Computed values

We ran DFT-r2SCAN on In5P2As2Sb (C2) and found that its bulk modulus B is 58 GPa.